First-principles data

## YMnRuGe2 (I-4m2), (001)-oriented surface, half a layer of Y termination above Ge
r²SCAN results
surface energy averaged over both terminations: 1.54 J m⁻²
mean direction-averaged surface stress (tensile positive): 1.0 N/m